Calculated properties

NiAs-type TiSe (under 3 GPa pressure) was studied in r²SCAN, where its D(E) averaged from about 0.2 eV below to about 0.2 eV above EF equals 0.582 states/eV per atom and its avg. Fermi velocity vF equals 2.462 10⁵ m/s.
CoRh3Cu4Al8 in Imm2, no. 44 (under biaxial strain of -0.75% in the (001) plane) was studied in r²SCAN, where its distance from Cu to its farthest first-shell neighbor equals 2.881 Å and its (001) out-of-plane strain equals 0.410 %.